Simulation summary

When Mn₂NiAl [I4̄m2] is calculated with DFT (r2SCAN), the average net Bader charge per Mn atom is -0.02 e, the average net Bader charge per Ni atom is -1.19 e and the average net Bader charge per Al atom is 1.23 e.

When ScHf₂Al₆ [P6/mmm] is calculated with DFT (r2SCAN), the average net Bader charge per Sc atom is 1.33 e, the average net Bader charge per Hf atom is 0.99 e and the average net Bader charge per Al atom is -0.55 e.

We ran DFT (r2SCAN) on Sr3(Se2O5)(SeO3)Cl2 [Pnma] and found that its average net Bader charge per Sr atom is 1.69 e, its average net Bader charge per Se atom is 2.05 e, its average net Bader charge per Cl atom is -0.81 e and its average net Bader charge per O atom is -1.20 e.

We ran r2SCAN+rVV10 on Hg₃Se₂S [Cc] and found that its average net Bader charge per Hg atom is 0.48 e, its average net Bader charge per Se atom is -0.43 e and its average net Bader charge per S atom is -0.58 e.

We ran DFT (r2SCAN) on Sr₂AgFe₂N₃ [C2/c] and found that its average net Bader charge per Ag atom is -0.03 e, its average net Bader charge per Sr atom is 1.48 e, its average net Bader charge per Fe atom is 0.81 e and its average net Bader charge per N atom is -1.52 e.

We ran DFT (r2SCAN) on Er5Co4Si14 [P21/c] and found that its average net Bader charge per Er atom is 1.55 e, its average net Bader charge per Co atom is -0.67 e and its average net Bader charge per Si atom is -0.36 e.

We ran r2SCAN+U on Li₄Cu₃Cr₃Sb₂O₁₆ [Cm] and found that its average net Bader charge per Li atom is 0.89 e, its average net Bader charge per Cu atom is 1.37 e, its average net Bader charge per Cr atom is 1.93 e, its average net Bader charge per Sb atom is 3.03 e and its average net Bader charge per O atom is -1.22 e.

When ScPdPtAu [I4̄m2] is calculated with DFT (r2SCAN), the average net Bader charge per Sc atom is 1.70 e, the average net Bader charge per Pd atom is -0.37 e, the average net Bader charge per Pt atom is -0.82 e and the average net Bader charge per Au atom is -0.52 e.

When SrFeAl₄ [Pmma] is calculated with DFT (r2SCAN), the average net Bader charge per Sr atom is 1.28 e, the average net Bader charge per Fe atom is -3.83 e and the average net Bader charge per Al atom is 0.64 e.

When GdBi2O4Cl [P4/mmm] is calculated with DFT (r2SCAN), the average net Bader charge per Gd atom is 2.21 e, the average net Bader charge per Bi atom is 1.89 e, the average net Bader charge per O atom is -1.30 e and the average net Bader charge per Cl atom is -0.78 e.

We ran DFT (r2SCAN) on La3Cu2Sn2 [Immm] and found that its average net Bader charge per La atom is 1.39 e, its average net Bader charge per Cu atom is -0.66 e and its average net Bader charge per Sn atom is -1.41 e.

We ran DFT (r2SCAN) on Ba₂V₂TeO₁₀ [Pbca] and found that its average net Bader charge per Ba atom is 1.69 e, its average net Bader charge per V atom is 2.30 e, its average net Bader charge per Te atom is 3.44 e and its average net Bader charge per O atom is -1.14 e.